{"compound": "(V_O + F) near the interface of amorphous SiO₂ with overlying orthorhombic Hf₀.₅Zr₀.₅O₂(100)", "system": "1.9 Å into the a-SiO₂ from interface 1", "method": "hybrid DFT (HSE06)", "remark": "one site in one model", "net spin magnetic moment in charge state -1 [μB]": 0.00, "shortest bond length of the F atom, to Si, charge state -1 [Å]": 1.796, "net atomic charge on the F atom from IAO population analysis, charge state -1 [e]": -0.54}
{"compound": "hafnon (HfSiO₄)", "system": "Ti-P pair (Ti_Hf–P_Si), charge -2, spin 1/2, about C1 symmetry, nucleus: O with 1 P at 1.56 Å and 1 Hf at 2.07 Å, 2.75 Å from the atom with the most spin", "method": "hybrid DFT (HSE06)", "¹⁷O HFC principal value Aii (lowest in magnitude) [MHz]": -8.00, "¹⁷O principal hyperfine coupling constant (middle by magnitude) [MHz]": -8.07, "largest-magnitude principal value of the ¹⁷O hyperfine tensor [MHz]": -14.9, "core-polarization contribution to the ¹⁷O isotropic hyperfine coupling constant [MHz]": 1.40}
{"compound": "wurtzite AlN", "space_group": "#186", "system": "Ga-Ca pair (Ga_Al–Ca_Al), charge +1, spin 1, about C1 symmetry, nucleus: Ca with 5 N at 2.16 to 2.86 Å, part of the defect, 2.22 Å from the atom with the most spin", "method": "PBEsol on HSE06 geometries", "N↑ − N↓ in the atom's Voronoi cell [electrons]": 0.091}
{"compound": "bare, unpassivated (1̄11) surface of the monoclinic polymorph of HfO₂", "system": "surface O atom (bonded to H and 2 Hf; 0.1 Å above the adsorbate-free surface's top heavy atom) beside reacted tBuOH (split into C4H9O (on Hf) and H (on O)), coverage = 0.76/nm2", "method": "r2SCAN+rVV10", "remark": "other products may be lower", "r(O-H) [Å]": 0.96, "d_min(O–Hf) [Å]": 2.16, "length of the longest oxygen–hafnium bond [Å]": 2.20}
{"compound": "clean Ge(001)-2×1", "system": "reaction SnCl2(g) → SnCl2* (addition to dangling bonds; the Sn atom bridges the two sites) at the two atoms of one dimer (bare Ge and bare Ge), 2.56 nm² cell", "method": "rev-vdW-DF2//r2SCAN+rVV10", "remark": "not checked against measurements", "reaction energy relative to the separated reactants [eV]": -0.80}
{"compound": "hydroxylated monoclinic ZrO2(-111), with 4.5 bridging OH per nm²", "system": "Ta atom (bonded to 5 Cl, and to O of the surface) of intact adsorbed TaCl5, coverage 0.75 per nm²", "method": "PBEsol ΔSCF on r2SCAN+rVV10 geometries", "remark": "not checked against measurements; a bond of the surface opens; less sure for a transition metal in a compound", "ΔBE(Ta 4f7/2) vs. gas-phase TaCl₅ (reference Ta bonded to 5 Cl) [eV]": -2.60}
{"compound": "Cu", "space_group": "Fm-3m", "system": "randomly placed Pd atoms on Cu sites, 5.8 per 100 lattice sites", "method": "r2SCAN on PBEsol geometries", "Fermi-level DOS per atom [states/(eV atom)]": 0.28}
{"compound": "reaction Zr(cyclo[C(CH2)CHCHCHCH])* → Zr* + cyclo[C(CH2)CHCHCHCH]* on Al-terminated D023-ZrAl3(110)", "method": "r2SCAN+rVV10//rev-vdW-DF2", "remark": "the same calculation in rev-vdW-DF2 missed its lab check; a much lower path may exist", "intrinsic activation energy of the surface step, from the adsorbed reactant [eV]": 2.77}
{"compound": "amorphous indium gallium oxide with an atomic In:Ga ratio of 1:5", "system": "Ga atom (bonded to 4 O; 3.21 Å from the defect) at an O vacancy with one H 4.1 Å away (charge +1; as H on metal; the missing O was bonded to 3 Ga; the metals nearest to the vacant site are Ga at 2.2 Å, Ga at 2.6 Å, Ga at 2.9 Å, Ga at 3.1 Å and Ga at 3.1 Å)", "method": "HSE06 on r2SCAN geometries", "remark": "such values missed their lab check; a learned potential made the glass", "⁷¹Ga C_Q [MHz]": 16.0}
{"compound": "amorphous indium zinc oxide with an atomic In:Zn ratio of 2:1", "system": "In atom (bonded to 6 O at 2.07 to 2.38 Å) (the lower in coupling of 2 such), defect-free, melt-quenched sample 7", "method": "DFT (r2SCAN)", "remark": "such values missed their lab check, which had only other elements; a learned potential made the glass", "quadrupole coupling constant C_Q of ¹¹⁵In [MHz]": -233, "quadrupole asymmetry parameter η": 0.21}
{"compound": "wurtzite ZnO", "space_group": "#186", "system": "Os on the Zn site (Os_Zn), minimum-energy configuration at every charge state", "method": "DD-r2SCAN", "remark": "the spin is unsure; not checked against measurements", "lowest principal elastic dipole moment at charge +1 and EF = Ev (positive sign: defect expands the lattice) [eV]": 3.0, "intermediate principal component of the defect elastic dipole in charge state +1, Fermi energy at the valence-band maximum, positive for a defect that expands the host [eV]": 8.2, "maximum eigenvalue of the elastic dipole tensor Pij for q = +1 and EF = E_VBM (positive = expansive) [eV]": 14.5}
{"compound": "α-cristobalite SiO2(101) with 4.9 single silanols per nm²", "system": "reaction O-GeCl3* + H2O → O-GeCl2(OH)* + HCl (co-reactant's ligand exchange; following O-H* + GeCl4 → O-GeCl3* + HCl; the grafted Ge is bonded to one O of the surface), 1.63 nm² cell", "method": "transition-state theory on HSE06-D3(BJ)//r2SCAN+rVV10", "remark": "r2SCAN+rVV10 missed its lab check on barriers", "log10 of the barrier-crossing rate in s⁻¹ per vacant site from the gas phase at 100 °C and 1 Torr": -1.6, "log10 of the barrier-crossing rate in s⁻¹ per vacant site from the gas phase at 200 °C and 1 Torr": -1.2, "log10 of the barrier-crossing rate in s⁻¹ per vacant site from the gas phase at 300 °C and 1 Torr": -1.0, "log10 of the barrier-crossing rate in s⁻¹ per vacant site from the gas phase at 400 °C and 1 Torr": -0.8, "log_10 k(100 °C) for barrier crossing by the adsorbed reactant (k in s⁻¹)": 0.2, "log_10 k(200 °C) for barrier crossing by the adsorbed reactant (k in s⁻¹)": 2.4}
{"compound": "bare W(110)", "system": "C atom (bonded to 3 H and N; one of 8 alike) of intact adsorbed Ti(NMe2)4, coverage 0.88 per nm²", "method": "RPBE ΔSCF on r2SCAN+rVV10 geometries", "remark": "its lab check passed, but had no case like this; at best metastable, as a reacted form is lower; the hole is probably overscreened in this small cell; a charge-transfer final state, so the main line may lie higher", "C 1s core-level binding energy (CLBE, Fermi-level reference, aligned to one measured peak) [eV]": 286.10}
{"compound": "clean Au(111)", "system": "surface Au atom (bonded to 9 Au, and to Cl of the adsorbate; level with the adsorbate-free surface's top heavy atom; one of 5 alike) beside the adsorbed product of the step MoCl5 → MoCl4* + Cl*, coverage = 0.86/nm2", "method": "r2SCAN on r2SCAN+rVV10 geometries", "remark": "the real surface's full reconstruction is left out; the product may have lower forms", "atoms-in-molecules (AIM) charge on Au in the ground state [e]": 0.09, "atoms-in-molecules (AIM) charge on Au with the core vacancy present and its charge counted [e]": 0.42, "range of initial-state Au 4f7/2 core-level shifts among like atoms (max − min) [eV]": 0.17}
{"compound": "aqueous silicon–hydrogen bond oxidation in the Si(SiH₃)(OH)₂–H cluster model of Si with peracetic acid as the oxidizing agent", "system": "stepwise oxidation mechanism, 3 additional explicit waters, etchant concentration 1 mol/L", "method": "ωB97M-V/SMD//B3LYP-D4", "remark": "this method missed its lab check", "ΔG(INT) vs. separated reactants (adduct, 25 °C) [kJ mol⁻¹]": 55.4, "relative Gibbs energy of TS2 at 25 °C (forming H–O, breaking Si–H and O–O, separated reactants = 0) [kJ mol⁻¹]": 99.6}
{"compound": "first transition state in the aqueous cleavage of the Ge-O bond of Ge(OH)3-OSiH3 (a cluster model of SiGe's oxide) by H3PO4", "system": "4 further explicit waters, etchant at 1 mol/L, associative path; at this point: Ge-O forms", "method": "ωB97M-V/SMD//B3LYP-D4", "bond order (Wiberg) of the Ge–O linkage to the departing fragment": 0.71, "intrinsic atomic orbital partial charge on the central germanium atom [e]": 1.76, "IAO-derived partial atomic charge on the O being displaced [e]": -0.99, "bond order (Wiberg) of the nascent Ge–O bond": 0.13}